{"compound": "α-cristobalite SiO2(101) with 2.4 OSiMe3 and 2.4 OH per nm²", "system": "etch step (*O)Si(CH3)3 + HF(g) → (*O)SiF(CH3)2 + CH4(g) (HF replacing CH3), 1.63 nm² cell", "method": "r2SCAN+rVV10", "net Bader charge on the reacting Si atom at the saddle point [e]": 3.05, "net Bader charge on the reacting C atom at the saddle point [e]": -0.63, "net Bader charge on the reacting F atom at the saddle point [e]": -0.80, "net Bader charge on the reacting H atom at the saddle point [e]": 0.43}
{"compound": "a-Si3N4 with an areal density of 4.3 per nm² for NH2 and 4.3 per nm² for NH", "system": "reaction Ru(chd)(CO)3 → RuC9H8O3(NH2)* (in which the surface's Si-N bond parts, with what it took from the surface in brackets; Ru(chd)(CO)3 = tricarbonyl(1,3-cyclohexadiene)ruthenium) at a full inhibitor layer of acetylacetone (enol) (bound by Hacac + NH2* → C5H7O2* + NH3; 3.4 per nm²), less one molecule per cell,, 1.16 nm² cell", "method": "r2SCAN+rVV10", "remark": "one patch of a glass that a learned potential made; the slab has a lower form", "Bader partial charge on the reacting Si atom in the transition-state structure [e]": 3.07, "Bader partial charge on the reacting N atom in the transition-state structure [e]": -1.37, "Bader partial charge on the reacting C atom in the transition-state structure [e]": 1.02, "Bader partial charge on the reacting O atom in the transition-state structure [e]": -1.41}